Computed values

ordered Zn0.75Cd0.25Se0.125Te0.875 in Pmm2, no. 25
functional: WC
remark: doubtful: it includes the strain energy of another functional's geometry
enthalpy of mixing ΔH_mix from the Pmm2 end members Zn8SeTe7 and Cd8SeTe7: 22.22 meV/atom